DFT results

r2SCAN+rVV10 shifted to the HSE06 gap predicts that C10H8Cl2HgN2S2 in C2/c, no. 15 has a refractive index at long wavelengths of 1.85, an electronic permittivity of 3.42, a refractive index at 589 nm of 1.90, a birefringence at long wavelengths of 0.191, a birefringence at 589 nm of 0.206 and a Abbe number of 21.